Calculations on Ba3FeTaNbO9 (#156) with GGA-PBEsol yield an energy of mixing ΔE_mix (reference states: Ba3FeTa2O9 and Ba3FeNb2O9, both in space group P-3m1) of -0.550 meV atom⁻¹, a Poisson's ratio (Voigt–Reuss–Hill average) of 0.281, a polycrystalline longitudinal sound velocity of 5.984 km/s, a S-wave velocity of the polycrystalline material of 3.303 km/s and a θD^el of 461.5 K.